crystal & case & functional & remark & result \\
\hline
clean hexagonal 4H-SiC(11-20) & C atom (bonded to 3 H and C) of intact adsorbed EtOH, adsorption density 0.93 nm⁻² & r2SCAN on r2SCAN+rVV10 geometries & at best metastable, as a reacted form is lower & initial-state Bader charge of C (no core hole) 0.16 e; Bader atomic charge q(C) in the core-hole final state, hole charge counted -1.10 e; Bader electron gain ΔN of the adsorbate in response to core ionization (overestimates the transferred charge) 0.13 \\
bare Cu2O(111) & C atom (in C2H5; bonded to 3 H and C) of reacted AlEt3 (split into C4H10Al (on Cu and O) and C2H5O (with O from the slab, with no bond to the surface)), coverage 0.81 per nm² & r2SCAN on r2SCAN+rVV10 geometries & another termination may be more stable; the surface is metastable, as it has a lower form; other products may be lower & initial-state Bader charge of C (no core hole) 0.00 e; Bader atomic charge q(C) in the core-hole final state, hole charge counted -1.12 e; Bader electron gain ΔN of the adsorbate in response to core ionization (overestimates the transferred charge) 0.18 \\
bare monoclinic HfO2(-111) & C atom (in C4H12NSi; bonded to 2 H, N and C; one of 2 alike) of the adsorbed product of the step SiH2(NEt2)2 → SiH2(NEt2)* + NEt2*, coverage 0.76 per nm² & r2SCAN on r2SCAN+rVV10 geometries & the product may have lower forms & initial-state Bader charge of C (no core hole) 0.38 e; Bader atomic charge q(C) in the core-hole final state, hole charge counted -0.76 e; Bader electron gain ΔN of the adsorbate in response to core ionization (overestimates the transferred charge) 0.14 \\
bare Si(100) in the p(2×2) buckled-dimer reconstruction & C atom (bonded to 3 H and Pt; C-Pt 2.12 Å; one of 2 alike) of intact adsorbed Pt(MeCp)Me3, adsorption density 0.85 nm⁻² & r2SCAN on r2SCAN+rVV10 geometries & partly dissociated, with a bond stretched by over 18%; at best metastable, as a reacted form is lower & initial-state Bader charge of C (no core hole) -0.23 e; Bader atomic charge q(C) in the core-hole final state, hole charge counted -1.11 e; Bader electron gain ΔN of the adsorbate in response to core ionization (overestimates the transferred charge) 0.22; peak-to-peak variation of the initial-state carbon 1s shift among like atoms 0.36 eV \\
dried amorphous SiO2, with strained, exposed Si and 1.4 free OH per nm² & C atom (bonded to H and 2 C, and to Si of the surface) of intact adsorbed MgCp2, coverage 0.69 per nm² & r2SCAN on r2SCAN+rVV10 geometries & one small patch, and a learned potential made the glass; the surface is metastable, as it has a lower form; partly dissociated, with a bond stretched by over 18%; at best metastable, as a reacted form is lower & initial-state Bader charge of C (no core hole) -0.56 e; Bader atomic charge q(C) in the core-hole final state, hole charge counted -1.37 e; Bader electron gain ΔN of the adsorbate in response to core ionization (overestimates the transferred charge) 0.18 \\
bare Ir(111) surface & C atom (in C2H5; bonded to 2 H and C, and to Ir of the surface; one of 2 alike) of reacted GaEt3 (split into C2H5Ga (on Ir) and 2 × C2H5 (on Ir)), adsorption density 0.98 nm⁻² & r2SCAN on r2SCAN+rVV10 geometries & other products may be lower & initial-state Bader charge of C (no core hole) -0.10 e; Bader atomic charge q(C) in the core-hole final state, hole charge counted -1.05 e; Bader electron gain ΔN of the adsorbate in response to core ionization (overestimates the transferred charge) 0.78 \\
β-Si3N4(0001) with 6.0 NH2 and 6.0 NH per nm² & C atom (in a molecule with no bond to the surface; bonded to 3 H and C) of intact adsorbed BuOH, coverage 0.67 per nm² & r2SCAN on r2SCAN+rVV10 geometries & - & initial-state Bader charge of C (no core hole) 0.03 e; Bader atomic charge q(C) in the core-hole final state, hole charge counted -1.12 e; Bader electron gain ΔN of the adsorbate in response to core ionization (overestimates the transferred charge) 0.06 \\
bare Pt(111) surface & C atom (bonded to 3 H and C; C-C 1.51 Å) of intact adsorbed acetylacetone (enol), adsorption density 0.94 nm⁻² & r2SCAN on r2SCAN+rVV10 geometries & - & initial-state Bader charge of C (no core hole) 0.02 e; Bader atomic charge q(C) in the core-hole final state, hole charge counted -1.10 e; Bader electron gain ΔN of the adsorbate in response to core ionization (overestimates the transferred charge) 0.59 \\
bare monoclinic ZrO2(-111) & C atom (in C12H10Co2O6; bonded to O and Co; one of 5 alike) of reacted dicobalt hexacarbonyl tert-butylacetylene (rearranged), coverage 0.75 per nm² & r2SCAN on r2SCAN+rVV10 geometries & other products may be lower & initial-state Bader charge of C (no core hole) 1.00 e; peak-to-peak variation of the initial-state carbon 1s shift among like atoms 0.28 eV \\
bare Mo(110) surface & C atom (bonded to H and 2 C, and to 3 Mo of the surface) of intact adsorbed MgCp2, adsorption density 0.89 nm⁻² & r2SCAN on r2SCAN+rVV10 geometries & partly dissociated, with a bond stretched by over 18% & initial-state Bader charge of C (no core hole) -0.35 e; Bader atomic charge q(C) in the core-hole final state, hole charge counted -1.20 e; Bader electron gain ΔN of the adsorbate in response to core ionization (overestimates the transferred charge) 0.80 \\
amorphous Al2O3 with 7.2 OH per nm² & C atom (bonded to 2 H, N and C) of intact adsorbed (3-aminopropyl)triethoxysilane, coverage 0.45 per nm² & r2SCAN on r2SCAN+rVV10 geometries & one small patch, and a learned potential made the glass; the surface is metastable, as it has a lower form & initial-state Bader charge of C (no core hole) 0.28 e; Bader atomic charge q(C) in the core-hole final state, hole charge counted -0.77 e; Bader electron gain ΔN of the adsorbate in response to core ionization (overestimates the transferred charge) 0.10 \\